Simulation summary

hybrid DFT (HSE06) run on monoclinic HfO2 in P21/c, Sn on Hf's site next to W on Hf's site, charge +1, spin 1/2, about C1 symmetry, nucleus: Hf with 7 O at 2.03 to 2.24 Å, 3.29 Å from the atom with the most spin finished: net spin on the atom (in its Voronoi cell) = 0.001 electrons
hybrid DFT (HSE06) run on monoclinic ZrO2 in P21/c, Ca on Zr's site next to Cl on O's site, charge -2, spin 1/2, on the O site with 3 Zr at a mean 2.09 Å, about C1 symmetry, nucleus: Zr with 6 O at 2.05 to 2.29 Å and 1 Cl at 2.47 Å, with the most spin finished: net spin on the atom (in its Voronoi cell) = 0.394 electrons, net s spin on the atom (in its PAW sphere) = 0.030 electrons, net d spin on the atom (in its PAW sphere) = 0.288 electrons, net f spin on the atom (in its PAW sphere) = 0.001 electrons
DD-PBE0 on HSE06 geometries run on diamond cubic Si in Fd-3m, Se on Si's site next to Te on Si's site, charge +1, spin 1/2, about C3v symmetry, nucleus: Si with 4 Si at 2.35 to 2.36 Å, 3.87 Å from the atom with the most spin, mean of 3 alike (remark: probably depends on the cell's size; sensitive to the k-mesh) finished: net spin on the atom (in its Voronoi cell) = 0.009 electrons
DD-PBE0 on HSE06 geometries run on 4H-silicon carbide, Cl replacing C paired with N replacing C, 4H polytype, charge -1, spin 1/2, on the hexagonal site of C and the hexagonal site of C, about C1 symmetry, nucleus: Si with 4 C at 1.88 to 1.89 Å, 2.68 Å from the atom with the most spin finished: net spin on the atom (in its Voronoi cell) = 0.060 electrons
r²SCAN on HSE06 geometries run on HZO (HfZrO4) in Pc, C replacing O paired with La replacing Zr, polar orthorhombic phase, Hf and Zr in alternate (001) planes, charge 0, spin 1/2, on the O site with 1 Hf and 2 Zr at a mean 2.11 Å, about C1 symmetry, nucleus: La with 7 O at 2.33 to 2.97 Å and 1 C at 2.53 Å, part of the defect, 2.53 Å from the atom with the most spin finished: net spin on the atom (in its Voronoi cell) = 0.020 electrons
hybrid DFT (HSE06) run on hafnon (hafnium orthosilicate), Fe replacing Hf, charge -2, spin 2, about D2d symmetry, nucleus: Si with 4 O at 1.60 to 1.64 Å, 2.99 Å from the atom with the most spin, mean of 2 alike finished: net spin on the atom (in its Voronoi cell) = 0.000 electrons